Calculations on the aluminum indium gallium antimonide AlInGa2Sb4 (P-42m) with PBEsol yield an arithmetic mean of the Voigt and Reuss shear moduli of 25.82 GPa, an aggregate Young's modulus Y (VRH) of 65.83 GPa, a Γ-point frequency of the computational cell's topmost phonon branch of 307.7 cm^-1, an E_mix (ref. Al3InSb4 and InGa3Sb4, both P-43m) of 2.615 meV/atom, a ν_H of 0.275 and an empirical Vickers hardness estimate of 3.899 GPa.

Calculations on Mo2AsP3 (Cm) with LAK (remark: doubtful: it includes the strain energy of another functional's geometry) yield an E_mix (ref. MoP2 and MoAs2, both C2/m) of 29.64 meV/atom.